First-principles data

Within r2SCAN+rVV10, a free-standing (-111) slab of monoclinic (P21/c) Hf$_{0.5}$Zr$_{0.5}$O$_{2}$ with 5 cation layers (Hf/Zr alternating plane by plane, after adsorption of 4 H$_{2}$O per side per 44 Å² cell) (remark: not checked against measurements; some molecules are loosely bound and turn easily; sensitive to the arrangement of H) is found to have a mean bond length of OH bound to 2 cations (at the face with the lower vacuum level) of 2.17 Å, a mean Bader charge of OH bound to 2 cations (at the face with the lower vacuum level) of -0.69 e, a mean Bader charge of H2O bound to no cations (at the face with the lower vacuum level) of -0.01 e, a mean bond length of H2O bound to 1 cation (at the face with the lower vacuum level) of 2.33 Å and a mean Bader charge of H2O bound to 1 cation (at the face with the lower vacuum level) of 0.01 e.

Within r2SCAN+rVV10, a free-standing (011) slab of monoclinic (P21/c) HfO$_{2}$ with 8 cation layers (double-sided NH$_{3}$ adsorption, 3 per side per 37 Å² cell) (remark: not checked against measurements; sensitive to the arrangement of H) is found to have a mean bond length of OH bound to 2 cations (at the face with the lower vacuum level) of 2.18 Å and a mean Bader charge of OH bound to 2 cations (at the face with the lower vacuum level) of -0.70 e.

a t-ZrO$_{2}$ (101) slab in vacuum (P42/nmc, 5 cation layers) (indexing cell 3.6 Å × 3.6 Å × 5.2 Å, HF uptake of 1 per 45 Å² per side) was studied in r2SCAN+rVV10 (remark: not checked against measurements), where its mean bond length of OH bound to 2 cations (at the surface) equals 2.24 Å and its mean Bader charge of OH bound to 2 cations (at the surface) equals -0.70 e.